Compound; System; Functional; Remark; Result
Si-N bond-breaking reaction in wet etching of silicon nitride by aqueous F⁻ (cluster model Si(NH2)2(OH)-NHSiH3); no further explicit waters, etchant at 1 mol/L, associative path; PBE0-D3(BJ)/SMD//B3LYP-D4; "this method missed its lab check; with so few waters the barrier may be far off; ωB97M-V's Si-N barriers are far below those from measured etch rates"; "Gibbs free energy of activation ΔG‡ at 25 °C for the greatest climb from the reactants or any previously reached minimum 72.1 kJ mol⁻¹; decadic logarithm of the Eyring–Polanyi rate per bond in s⁻¹ at 25 °C with etchant at 1 mol dm⁻³ 0.2"
Al-O bond breaking by HF2⁻(aq) in Al2O3 modeled as an AlCl2(H2O)-OAl(OH)2(H2O) cluster; 3 further explicit waters, etchant at 1 mol/L, a path on which the metal first binds the new group; ωB97M-V/SMD//B3LYP-D4; "this method missed its lab check; the metal has fewer neighbors than in many solids, so may react far more easily than its film; the metal may hold too few waters; ωB97M-V's barriers on metals are below measured ones; forms with a further bridge, which can be much lower, were left out"; "Gibbs free energy of activation ΔG‡ at 25 °C for the greatest climb from the reactants or any previously reached minimum 36.9 kJ mol⁻¹; decadic logarithm of the Eyring–Polanyi rate per bond in s⁻¹ at 25 °C with etchant at 1 mol dm⁻³ 6.3"
aqueous-phase Zr–O bond scission by HF + H3O⁺ in the ZrO2 model cluster Zr(OH)2F-OZr(OH)3; 3 further explicit waters, etchant at 1 mol/L, its parts already together, a path on which the metal first binds the new group; ωB97M-V/C-PCM//B3LYP-D4; "this method missed its lab check; the metal has fewer neighbors than in many solids, so may react far more easily than its film; the metal may hold too few waters; ωB97M-V's barriers on metals are below measured ones; forms with a further bridge, which can be much lower, were left out"; "Gibbs free energy of activation ΔG‡ at 25 °C for the greatest climb from the reactants or any previously reached minimum 48.0 kJ mol⁻¹; per-bond log10 TST rate (rate in s⁻¹) for 1 M preassociated etchant at T = 25 °C 4.4"
hydrolysis of the Ge–O bond of Ge(OH)3-OSiH3 (a cluster model of SiGe oxide) in aqueous solution; 1 further explicit water, in pure water, an alternative to the lowest path found, associative path; DLPNO-CCSD(T)/CBS//B3LYP-D4 plus ωB97M-V/SMD solvation; this method missed its lab check; Gibbs free energy of activation ΔG‡ at 25 °C for the greatest climb from the reactants or any previously reached minimum 98.1 kJ mol⁻¹
aqueous-phase B–O hydrolysis of the borosilicate glass model B(OH)2–OSi(OH)3 with H3O⁺ as the acid; 4 further explicit waters, etchant at 1 mol/L, associative path; PBE0-D3(BJ)/SMD//B3LYP-D4; "this method missed its lab check; probably too high, as the hydronium must stay beside the bond"; "Gibbs free energy of activation ΔG‡ at 25 °C for the greatest climb from the reactants or any previously reached minimum 61.0 kJ mol⁻¹; decadic logarithm of the Eyring–Polanyi rate per bond in s⁻¹ at 25 °C with etchant at 1 mol dm⁻³ 2.1"
water attack facilitated by H3PO4(aq) on the SiN_x model cluster Si(NH2)3-N(SiH3)2 with rupture of the Si–N bond; 3 further explicit waters, etchant at 1 mol/L, associative path; LC-ωPBE-D3(BJ)/SMD//B3LYP-D4; "this method missed its lab check; probably overstates the barrier, as another protonated group would leave first; another of the molecules may react from a side branch more easily; ωB97M-V's Si-N barriers are far below those from measured etch rates"; "Gibbs free energy of activation ΔG‡ at 25 °C for the greatest climb from the reactants or any previously reached minimum 63.0 kJ mol⁻¹; decadic logarithm of the Eyring–Polanyi rate per bond in s⁻¹ at 25 °C with etchant at 1 mol dm⁻³ 1.8"
F⁻-induced Si–O scission of Si(OH)3-OSi(NH2)3 (SiON cluster model) in water; 3 further explicit waters, etchant at 1 mol/L, associative path; PBE0-D3(BJ)/SMD//B3LYP-D4; this method missed its lab check; "Gibbs free energy of activation ΔG‡ at 25 °C for the greatest climb from the reactants or any previously reached minimum 58.3 kJ mol⁻¹; decadic logarithm of the Eyring–Polanyi rate per bond in s⁻¹ at 25 °C with etchant at 1 mol dm⁻³ 2.6"